Nb2RhTe6 (C2/m) was studied in r²SCAN+rVV10, where its unscreened Drude plasma energy equals 2.78 eV, its smallest principal value of unscreened ħω_p equals 1.62 eV, its position of the lowest plasmon resonance equals 18.46 eV, its total solar absorptance of an opaque surface equals 54 %, its daylight transmittance of a 10 nm film equals 37 % and its width of the hyperbolic region equals 0.00 eV.

Within r²SCAN, InThNS2 (P4/nmm) is found to have a computed band gap of 0.62 eV.

Within r²SCAN, Mg3Rh2In7 (C2/c) is found to have a ρλ along the worst axis of 35.3 ×10⁻¹⁶ Ω m².

Within r²SCAN, BaCrRuP2 (I-4m2) is found to have a barium 5d density of states at the Fermi energy per eV per barium atom of 0.27, a chromium 3d density of states at the Fermi energy per eV per chromium atom of 0.43, a ruthenium 4d density of states at the Fermi energy per eV per ruthenium atom of 0.58 and a phosphorus 3p density of states at the Fermi energy per eV per phosphorus atom of 0.19.

Within r²SCAN, Gd2HfN3 (P-3m1) is found to have a Fermi-level density of states of 0.18 per eV per atom.

Ca2LaTaO6 (R-3) was studied in r²SCAN shifted to the HSE06 gap, where its refractive index extrapolated to infinite wavelength equals 1.96, its electronic contribution to the dielectric constant equals 3.85, its index of refraction n for 589 nm light equals 2.00, its long-wavelength refractive-index anisotropy equals 0.018, its Δn at 589 nm equals 0.018 and its Abbe's number equals 35.

CsAg2SbSe4 (I222) was studied in r²SCAN+rVV10, where its V_zz(Sb) equals 0.36 ×10²¹ V/m², its quadrupole asymmetry parameter for antimony equals 0.05, its magnitude of C_Q(Sb) equals 4.73 MHz, its Sb NQR frequency ν_NQR (highest line) equals 1.42 MHz, its V_zz(Se) equals 41.7 ×10²¹ V/m² and its quadrupole asymmetry parameter for selenium equals 0.62.

CaRh6Sn3Si (P-6m2) was studied in r²SCAN, where its width of the hyperbolic region equals 0.00 eV and its average interband ε₂ between 800 and 2500 nm equals 37.